a BaZn$_{3}$Sn(001) slab in I4mm was studied in DFT-r2SCAN, where its γ$_{surf}$ equals 0.8 J/m2.